First-principles data

Formula	Symmetry	Case	Method	Result
Rh3Te4 (110)	C2/m	7.6 Å thin film	DFT-PBEsol	density of states within about 0.2 eV of the Fermi level 0.605 states/eV per atom
Mg2Si2Zn (001)	P2/c	10.0 Å thin film	PBE+D4	density of states within about 0.2 eV of the Fermi level 0.147 states/eV per atom
ZrTiSi4	Amm2	(010) surface, 7.2 Å film	optB88-vdW	density of states within about 0.2 eV of the Fermi level 0.656 states/eV per atom
TaN	-	(11-20) film, about 10 Å thick, with V for the outermost Ta	DFT-r2SCAN	density of states within about 0.2 eV of the Fermi level 0.165 states/eV per atom; spin polarisation near the Fermi level -3.87 %; largest spin moment on one atom 1.248 μB
ThCo2Si2	I4/mmm	(100) surface, 6.0 Å film	rVV10	density of states within about 0.2 eV of the Fermi level 0.861 states/eV per atom; largest spin moment on one atom 0.000 μB
CuPd3Sn4	P-3m1	-	optB88-vdW	density of states within about 0.2 eV of the Fermi level 0.400 states/eV per atom
LuRu2Si2	I4/mmm	(100) surface, 8.3 Å film	DFT-r2SCAN	density of states within about 0.2 eV of the Fermi level 0.598 states/eV per atom
AlB2-type TiB2	P6/mmm	(11-20) surface, 7.5 Å film	DFT-PBE	density of states within about 0.2 eV of the Fermi level 0.445 states/eV per atom
beta-AlNi	-	-	DFT-PBEsol	density of states within about 0.2 eV of the Fermi level 0.414 states/eV per atom; mean Fermi velocity 7.338 10⁵ m/s
AlFe2Si	Fm-3m	-	DFT (LDA)	density of states within about 0.2 eV of the Fermi level 0.773 states/eV per atom; mean Fermi velocity 3.220 10⁵ m/s
Pd2PtCo3O6	-	(100) film, about 13 Å thick (on the ordered crystal's own axes)	DFT-PBE	density of states within about 0.2 eV of the Fermi level 0.447 states/eV per atom
Al3As6GaIn2 (100)	C2/m	6.8 Å thin film	vdW-DF	density of states within about 0.2 eV of the Fermi level 0.240 states/eV per atom